First-principles data

With optB88-vdW//rev-vdW-DF2, we obtain for Al(CH3CH(CH2)CH3)2(Me-amd) adsorbed on Al/Co-terminated CoAl(110) (Me-amd: N,N'-dimethylacetamidinate) (remark: the same calculation in rev-vdW-DF2 missed its lab check on binding energies; the program warned about an electronic state) a harmonic free energy of adsorption at 10 Pa (200 °C) of -0.47 eV, a harmonic free energy of adsorption at 10 Pa (300 °C) of -0.10 eV and a harmonic free energy of adsorption at 10 Pa (400 °C) of 0.26 eV.
With optB88-vdW//rev-vdW-DF2, we obtain for Al(N(CH3)2)2(Me-AMD) adsorbed on the Al/Sc-terminated Al3Sc(111) surface (Me-amd: N,N'-dimethylacetamidinate) (remark: the same calculation in rev-vdW-DF2 missed its lab check on binding energies) a harmonic free energy of adsorption at 10 Pa (200 °C) of -0.22 eV, a harmonic free energy of adsorption at 10 Pa (300 °C) of 0.13 eV and a harmonic free energy of adsorption at 10 Pa (400 °C) of 0.47 eV.
With r2SCAN+rVV10//rev-vdW-DF2, we obtain for the Si(CH3)3(OC(CH3)(CHC(CH3)(O))) adsorbate on the (111) surface of nickel (remark: the same calculation in rev-vdW-DF2 missed its lab check on binding energies) a harmonic free energy of adsorption at 10 Pa (200 °C) of -0.87 eV, a harmonic free energy of adsorption at 10 Pa (300 °C) of -0.53 eV and a harmonic free energy of adsorption at 10 Pa (400 °C) of -0.19 eV.
Calculations on Al(CH3)3 on the Al-terminated (110) surface of Al3Ta with rev-vdW-DF2 (remark: this method missed its lab check on binding energies; some starts fell apart, so it may be short-lived) yield a harmonic free energy of adsorption at 10 Pa (200 °C) of 0.24 eV, a harmonic free energy of adsorption at 10 Pa (300 °C) of 0.52 eV and a harmonic free energy of adsorption at 10 Pa (400 °C) of 0.80 eV.
Calculations on EtCpH adsorbed on Mo(110) (EtCpH: 1-ethylcyclopentadiene) with RPBE//rev-vdW-DF2 (remark: the same calculation in rev-vdW-DF2 missed its lab check on binding energies) yield a harmonic free energy of adsorption at 10 Pa (200 °C) of 0.58 eV, a harmonic free energy of adsorption at 10 Pa (300 °C) of 0.89 eV and a harmonic free energy of adsorption at 10 Pa (400 °C) of 1.19 eV.
With optB88-vdW//rev-vdW-DF2, we obtain for CH3CCH on the (111) surface of rhodium (remark: the same calculation in rev-vdW-DF2 missed its lab check on binding energies) a harmonic free energy of adsorption at 10 Pa (200 °C) of -1.42 eV, a harmonic free energy of adsorption at 10 Pa (300 °C) of -1.16 eV and a harmonic free energy of adsorption at 10 Pa (400 °C) of -0.90 eV.
Calculations on SiCl3CH3 adsorbed on Si-terminated Mo3Si(110) with optB88-vdW//rev-vdW-DF2 (remark: the same calculation in rev-vdW-DF2 missed its lab check on binding energies) yield a harmonic free energy of adsorption at 10 Pa (200 °C) of 0.64 eV, a harmonic free energy of adsorption at 10 Pa (300 °C) of 0.87 eV and a harmonic free energy of adsorption at 10 Pa (400 °C) of 1.11 eV.
With optB88-vdW//rev-vdW-DF2, we obtain for the CH2CH2CH2CHCH ring adsorbed on Ir(111) (remark: the same calculation in rev-vdW-DF2 missed its lab check on binding energies) a harmonic free energy of adsorption at 10 Pa (200 °C) of -0.16 eV, a harmonic free energy of adsorption at 10 Pa (300 °C) of 0.13 eV and a harmonic free energy of adsorption at 10 Pa (400 °C) of 0.41 eV.
Calculations on the C(CH2CH3)CH2CH2CH2CH ring adsorbed on Co(0001) with optB88-vdW//rev-vdW-DF2 (remark: the same calculation in rev-vdW-DF2 missed its lab check on binding energies) yield a harmonic free energy of adsorption at 10 Pa (200 °C) of 0.26 eV, a harmonic free energy of adsorption at 10 Pa (300 °C) of 0.55 eV and a harmonic free energy of adsorption at 10 Pa (400 °C) of 0.83 eV.
With rev-vdW-DF2, we obtain for RuCl2(CO)3 on the Al-terminated (100) surface of RuAl (remark: this method missed its lab check on binding energies; some starts fell apart, so it may be short-lived) a harmonic free energy of adsorption at 10 Pa (200 °C) of -3.05 eV, a harmonic free energy of adsorption at 10 Pa (300 °C) of -2.77 eV and a harmonic free energy of adsorption at 10 Pa (400 °C) of -2.49 eV.
With optB88-vdW//rev-vdW-DF2, we obtain for SiF3CH3 adsorbed on Si-terminated C54-TiSi2(111) (remark: the same calculation in rev-vdW-DF2 missed its lab check on binding energies) a harmonic free energy of adsorption at 10 Pa (200 °C) of 0.78 eV, a harmonic free energy of adsorption at 10 Pa (300 °C) of 1.00 eV and a harmonic free energy of adsorption at 10 Pa (400 °C) of 1.22 eV.
Calculations on CH3C(CH2)CH3 on the (10-15) surface of ruthenium with RPBE//rev-vdW-DF2 (remark: the same calculation in rev-vdW-DF2 missed its lab check on binding energies) yield a harmonic free energy of adsorption at 10 Pa (200 °C) of 0.54 eV, a harmonic free energy of adsorption at 10 Pa (300 °C) of 0.80 eV and a harmonic free energy of adsorption at 10 Pa (400 °C) of 1.05 eV.
With r2SCAN+rVV10//rev-vdW-DF2, we obtain for CH3 adsorbed on Co/Si-terminated CoSi2(110) (remark: the same calculation in rev-vdW-DF2 missed its lab check on binding energies) a harmonic free energy of adsorption at 10 Pa (200 °C) of -0.97 eV, a harmonic free energy of adsorption at 10 Pa (300 °C) of -0.73 eV and a harmonic free energy of adsorption at 10 Pa (400 °C) of -0.49 eV.
With optB88-vdW//rev-vdW-DF2, we obtain for Al(CH3)2Cl on the (110) surface of tungsten (remark: the same calculation in rev-vdW-DF2 missed its lab check on binding energies; some starts fell apart, so it may be short-lived) a harmonic free energy of adsorption at 10 Pa (200 °C) of -0.67 eV, a harmonic free energy of adsorption at 10 Pa (300 °C) of -0.39 eV and a harmonic free energy of adsorption at 10 Pa (400 °C) of -0.12 eV.
With RPBE//rev-vdW-DF2, we obtain for AlCl2I on the Al-terminated (110) surface of Al3Ti (remark: the same calculation in rev-vdW-DF2 missed its lab check on binding energies) a harmonic free energy of adsorption at 10 Pa (200 °C) of 0.08 eV, a harmonic free energy of adsorption at 10 Pa (300 °C) of 0.35 eV and a harmonic free energy of adsorption at 10 Pa (400 °C) of 0.61 eV.
Calculations on an AlH(CH3)I adsorbate on γ-phase TiAl(110) with Al termination with r2SCAN+rVV10//rev-vdW-DF2 (remark: the same calculation in rev-vdW-DF2 missed its lab check on binding energies; some starts fell apart, so it may be short-lived; the slab's lower magnetic state isn't used) yield a harmonic free energy of adsorption at 10 Pa (200 °C) of -0.72 eV, a harmonic free energy of adsorption at 10 Pa (300 °C) of -0.44 eV and a harmonic free energy of adsorption at 10 Pa (400 °C) of -0.17 eV.
With optB88-vdW//rev-vdW-DF2, we obtain for CH3C(CH3)O adsorbed on N/Ti-terminated TiN(100) (remark: the same calculation in rev-vdW-DF2 missed its lab check on binding energies) a harmonic free energy of adsorption at 10 Pa (200 °C) of 0.25 eV, a harmonic free energy of adsorption at 10 Pa (300 °C) of 0.54 eV and a harmonic free energy of adsorption at 10 Pa (400 °C) of 0.83 eV.
With rev-vdW-DF2, we obtain for adsorbed SiCl3OCH(CH2N(CH3)2)(CH3) on the Ni/Si-terminated (111) surface of NiSi (remark: this method missed its lab check on binding energies) a harmonic free energy of adsorption at 10 Pa (200 °C) of 0.05 eV, a harmonic free energy of adsorption at 10 Pa (300 °C) of 0.36 eV and a harmonic free energy of adsorption at 10 Pa (400 °C) of 0.66 eV.
Calculations on CH2NH adsorbed on tetragonal MoSi2(110) with mixed Mo/Si termination with rev-vdW-DF2 (remark: this method missed its lab check on binding energies) yield a harmonic free energy of adsorption at 10 Pa (200 °C) of -0.80 eV, a harmonic free energy of adsorption at 10 Pa (300 °C) of -0.52 eV and a harmonic free energy of adsorption at 10 Pa (400 °C) of -0.25 eV.
Calculations on SiI3N(CH3)2 adsorbed on Si-terminated tetragonal WSi2(112) with optB88-vdW//rev-vdW-DF2 (remark: the same calculation in rev-vdW-DF2 missed its lab check on binding energies) yield a harmonic free energy of adsorption at 10 Pa (200 °C) of 0.24 eV, a harmonic free energy of adsorption at 10 Pa (300 °C) of 0.55 eV and a harmonic free energy of adsorption at 10 Pa (400 °C) of 0.86 eV.
With RPBE//rev-vdW-DF2, we obtain for Al(C2H5)Cl2 adsorbed on the Al/Ir-terminated IrAl(110) surface (remark: the same calculation in rev-vdW-DF2 missed its lab check on binding energies) a harmonic free energy of adsorption at 10 Pa (200 °C) of 0.47 eV, a harmonic free energy of adsorption at 10 Pa (300 °C) of 0.75 eV and a harmonic free energy of adsorption at 10 Pa (400 °C) of 1.03 eV.
Calculations on H2O adsorbed on Si-terminated HfSi(210) (axes b < c < a) with RPBE//rev-vdW-DF2 (remark: the same calculation in rev-vdW-DF2 missed its lab check on binding energies) yield a harmonic free energy of adsorption at 10 Pa (200 °C) of 0.50 eV, a harmonic free energy of adsorption at 10 Pa (300 °C) of 0.72 eV and a harmonic free energy of adsorption at 10 Pa (400 °C) of 0.93 eV.
With optB88-vdW//rev-vdW-DF2, we obtain for SiCl3OC(CH3)(CHC(CH3)(O)) on CoSi(100) terminated by both Co and Si (remark: the same calculation in rev-vdW-DF2 missed its lab check on binding energies; a lower, chelated state may have been missed) a harmonic free energy of adsorption at 10 Pa (200 °C) of -0.72 eV, a harmonic free energy of adsorption at 10 Pa (300 °C) of -0.40 eV and a harmonic free energy of adsorption at 10 Pa (400 °C) of -0.09 eV.
Calculations on NHCHCHNH adsorbed on Al/Ni-terminated NiAl(110) with r2SCAN+rVV10//rev-vdW-DF2 (remark: the same calculation in rev-vdW-DF2 missed its lab check on binding energies) yield a harmonic free energy of adsorption at 10 Pa (200 °C) of -1.14 eV, a harmonic free energy of adsorption at 10 Pa (300 °C) of -0.84 eV and a harmonic free energy of adsorption at 10 Pa (400 °C) of -0.54 eV.
With r2SCAN+rVV10//rev-vdW-DF2, we obtain for SiCl4 adsorbed on the Si-terminated TiSi(210) surface (b < c < a) (remark: the same calculation in rev-vdW-DF2 missed its lab check on binding energies) a harmonic free energy of adsorption at 10 Pa (200 °C) of 0.60 eV, a harmonic free energy of adsorption at 10 Pa (300 °C) of 0.84 eV and a harmonic free energy of adsorption at 10 Pa (400 °C) of 1.07 eV.
With rev-vdW-DF2, we obtain for SiCl2 on the Si-terminated (10-12) surface of NbSi2 (remark: this method missed its lab check on binding energies) a harmonic free energy of adsorption at 10 Pa (200 °C) of -0.77 eV, a harmonic free energy of adsorption at 10 Pa (300 °C) of -0.52 eV and a harmonic free energy of adsorption at 10 Pa (400 °C) of -0.27 eV.
Calculations on cyclo[CH(CH2CH3)CH2CH2CH2CH2] on Ni-terminated δ-Ni2Si(100) (axes b < a < c) with optB88-vdW//rev-vdW-DF2 (remark: the same calculation in rev-vdW-DF2 missed its lab check on binding energies) yield a harmonic free energy of adsorption at 10 Pa (200 °C) of 0.25 eV, a harmonic free energy of adsorption at 10 Pa (300 °C) of 0.51 eV and a harmonic free energy of adsorption at 10 Pa (400 °C) of 0.77 eV.